Computed values

Q: What does HSE06-D3(BJ)//r2SCAN+rVV10 with a ωB97M-V cluster correction give for the reaction Sn-O-H* + SiH3(NiPr2) → Sn-O-SiH3* + HNiPr2 (next cycle's ligand exchange; following O-H* + SnCl4 → O-SnCl3* + HCl and then O-SnCl3* + H2O → O-SnCl2(OH)* + HCl and then O-SnCl2(OH)* + H2O → O-SnCl(OH)2* + HCl and then O-SnCl(OH)2* + H2O → O-Sn(OH)3* + HCl; the grafted Sn is bonded to one O and one OH of the surface) on α-cristobalite SiO₂(101) slab with 4.9 single Si–OH groups per square nanometer of surface (lateral cell size 1.63 nm²) (remark: r2SCAN+rVV10 missed its lab check on barriers; a barrierless path may exist; the starting surface has a lower form)?
A: The forward barrier, largest rise from a minimum to a saddle point is 0.20 eV and the ΔETS (vs. separated reactants) is -0.60 eV.